Calculated properties

Ag2CuZn3 (Cmmm) was studied in HSE06, where its D(E) averaged from about 0.4 eV below to about 0.4 eV above E_F equals 0.207 states/eV per atom. A neutral F vacancy in Rb2OsF6 (P-3m1) (supercell size: 27 atoms) was studied in r²SCAN (remark: doubtful: the cells may differ in a second way, such as a distortion that only some of them made, so their differences needn't come from the stated change), where its D(E) averaged from about 0.4 eV below to about 0.4 eV above E_F equals 0.164 states/eV per atom. Within PBEsol, neutral Ga on the Sc site (next to 2 Ga, 1 Se and 3 Te) in Sc4GaTe2Se (P2/m) (supercell size: 32 atoms) is found to have a D(E) averaged from about 0.4 eV below to about 0.4 eV above E_F of 0.447 states/eV per atom. A neutral Mo vacancy in Ta3Mo2 (R-3m) (supercell size: 35 atoms) was studied in LDA, where its D(E) averaged from about 0.4 eV below to about 0.4 eV above E_F equals 0.756 states/eV per atom. Within HSE12s, a substitutional W impurity at the Nb site in NbPd2 (Immm) (x_W = 20%) is found to have a D(E) averaged from about 0.4 eV below to about 0.4 eV above E_F of 0.480 states/eV per atom. A substitutional C impurity at the B site in Sc2Ni6B (Fm-3m) (1 in every 4 substituted) was studied in HSE06 (remark: doubtful: the average over energy may be far from the value at the Fermi level itself, and can even change the other way), where its D(E) averaged from about 0.4 eV below to about 0.4 eV above E_F equals 0.384 states/eV per atom. AlBi2Se4 (Pbam) was studied in HSE06, where its D(E) averaged from about 0.4 eV below to about 0.4 eV above E_F equals 0.302 states/eV per atom. Within PBEsol, Hf4CuS8 (I-4m2) is found to have a D(E) averaged from about 0.4 eV below to about 0.4 eV above E_F of 0.278 states/eV per atom. A substitutional Ag impurity at the Pd site (site 2 of 5) in HfPd12In3 (P4/mmm) (1 in every 24 substituted) was studied in HSE06, where its D(E) averaged from about 0.4 eV below to about 0.4 eV above E_F equals 0.311 states/eV per atom. Within LDA, a substitutional Pd impurity at the Pt site in Ir3Pt (P4/mmm) (1 in every 8 substituted) is found to have a D(E) averaged from about 0.4 eV below to about 0.4 eV above E_F of 1.071 states/eV per atom. Within PBEsol, La4BiSbAsTe (P-1) is found to have a D(E) averaged from about 0.4 eV below to about 0.4 eV above E_F of 0.343 states/eV per atom and an enthalpy of mixing ΔH_mix from the P-1 end members La4BiAs2Te and La4BiSb2Te of -4.183 meV/atom. Sn substituting for Ge in Ni5GeSi (P4/mmm) (1 in 4) was studied in mBEEF, where its D(E) averaged from about 0.4 eV below to about 0.4 eV above E_F equals 0.443 states/eV per atom. A neutral Ru vacancy (14-fold site) in Ru3GeSi2 (P4/mmm) (24-atom cell) was studied in OFR2, where its D(E) averaged from about 0.4 eV below to about 0.4 eV above E_F equals 0.280 states/eV per atom. Within vdW-DF3-opt2, Sc3In5 (Cmmm) is found to have a D(E) averaged from about 0.4 eV below to about 0.4 eV above E_F of 0.652 states/eV per atom. Within PBEsol, a neutral Fe-on-Sc antisite (site 2 of 5) in Sc12FeAl3 (P4/mmm) (32-atom cell) is found to have a D(E) averaged from about 0.4 eV below to about 0.4 eV above E_F of 1.298 states/eV per atom, a degree of spin polarisation around E_F of -7.58 % and a maximum local spin moment of 2.410 Bohr magnetons. A neutral Ba vacancy in BaZnIn6 (P4/mmm) (supercell size: 32 atoms) was studied in r²SCAN, where its D(E) averaged from about 0.4 eV below to about 0.4 eV above E_F equals 0.303 states/eV per atom. Within r²SCAN, BaTa3NbO6 (Pmmm) is found to have a D(E) averaged from about 0.4 eV below to about 0.4 eV above E_F of 0.193 states/eV per atom and an enthalpy of mixing ΔH_mix from the P4/mmm end members BaNb4O6 and BaTa4O6 of -4.110 meV/atom. Neutral Fe on the Pd site (next to 3 Fe, 5 Ni and 4 Pd) in FePd4Ni3 (C2/m) (supercell size: 32 atoms) was studied in PBEsol, where its D(E) averaged from about 0.4 eV below to about 0.4 eV above E_F equals 1.198 states/eV per atom, its degree of spin polarisation around E_F equals -48.42 %, its total spin moment m_s of the cell equals 27.46 Bohr magnetons and its maximum local spin moment equals 3.126 Bohr magnetons. Within r²SCAN, Pb substituting for Ag in Ba2SrAg6 (P6/mmm) (8.33% Pb) is found to have a D(E) averaged from about 0.4 eV below to about 0.4 eV above E_F of 0.461 states/eV per atom. Neutral Al on the Fe site in NbMnFeAl (F-43m) (supercell size: 32 atoms) was studied in optB86b-vdW, where its D(E) averaged from about 0.4 eV below to about 0.4 eV above E_F equals 0.931 states/eV per atom, its degree of spin polarisation around E_F equals -45.05 %, its total spin moment m_s of the cell equals 6.569 Bohr magnetons and its maximum local spin moment equals 0.783 Bohr magnetons. Within PBEsol, a substitutional Ge impurity at the Si site (site 2 of 3) in CoSi4 (P3121) (1 in every 24 substituted) is found to have a D(E) averaged from about 0.4 eV below to about 0.4 eV above E_F of 0.238 states/eV per atom. Within MVS, Y5Mo2S12 (C2/m) (remark: doubtful: a missing or small moment may come from starting with too little spin, or none) is found to have a D(E) averaged from about 0.4 eV below to about 0.4 eV above E_F of 0.326 states/eV per atom. Within PBEsol, a neutral Pd vacancy in Zr2Pt3PdSi4 (P-4m2) (supercell size: 40 atoms) is found to have a D(E) averaged from about 0.4 eV below to about 0.4 eV above E_F of 0.367 states/eV per atom. Within HSE06, a substitutional In impurity at the Ge site (next to 1 C) in SnGe4C (Cm) (x_In = 12.5%) is found to have a D(E) averaged from about 0.4 eV below to about 0.4 eV above E_F of 0.127 states/eV per atom. A neutral Se vacancy (next to 3 Ta) in TaWS2Se2 (P3m1) (supercell size: 24 atoms) was studied in vdW-DF-C09, where its D(E) averaged from about 0.4 eV below to about 0.4 eV above E_F equals 0.200 states/eV per atom. Within r²SCAN, a neutral native Au interstitial in AuInBi (P3m1) (supercell size: 36 atoms) is found to have a D(E) averaged from about 0.4 eV below to about 0.4 eV above E_F of 0.376 states/eV per atom. Mn3IrPt11Ga (P4mm) was studied in r²SCAN, where its D(E) averaged from about 0.4 eV below to about 0.4 eV above E_F equals 0.651 states/eV per atom, its degree of spin polarisation around E_F equals 17.69 % and its maximum local spin moment equals 4.122 Bohr magnetons. Within BEEF-vdW, a neutral Bi-on-Au antisite in CaAuBi2 (P4/nmm) (32-atom cell) is found to have a D(E) averaged from about 0.4 eV below to about 0.4 eV above E_F of 0.522 states/eV per atom. A neutral Mg-on-Au antisite (site 1 of 4) in Mg2MnAu9 (P4/mmm) (24-atom cell) was studied in r2SCAN+rVV10 (remark: doubtful), where its D(E) averaged from about 0.4 eV below to about 0.4 eV above E_F equals 0.294 states/eV per atom. Within SOGGA11, a substitutional W impurity at the Sc site in NiAs-type ScTe (x_W = 25%) is found to have a D(E) averaged from about 0.4 eV below to about 0.4 eV above E_F of 0.780 states/eV per atom. Within BEEF-vdW, a substitutional Ga impurity at the Pb site in Ca5Pb3 (P63/mcm) (1 in every 12 substituted) is found to have a D(E) averaged from about 0.4 eV below to about 0.4 eV above E_F of 0.659 states/eV per atom. Nb2V3Al (R-3m) was studied in r2SCAN+rVV10, where its D(E) averaged from about 0.4 eV below to about 0.4 eV above E_F equals 1.046 states/eV per atom.